Q: What does LAK on r²SCAN geometries give for a Ga atom (neighbours O at 1.85, 1.85, 1.86 and 1.92 Å; nearest metal Ga at 3.00 Å; 2.15 Å from the defect) at an O vacancy with one H 2.3 Å away (charge 0; as H on metal; the missing O was bonded to 3 Ga; the metals nearest to the vacant site are Ga at 1.8 Å, Ga at 2.0 Å, Ga at 2.2 Å, Ga at 3.1 Å and Zn at 3.4 Å) in amorphous Ga-Zn-O with Ga:Zn = 5:1 (remark: a learned potential made the glass; this form is never the stable one in HSE06)?
A: The s-projected atomic spin population (PAW sphere) is 0.001 electrons, the p component of the local spin magnetization in the PAW sphere is 0.007 electrons and the d-projected spin population within the atomic PAW sphere is 0.008 electrons.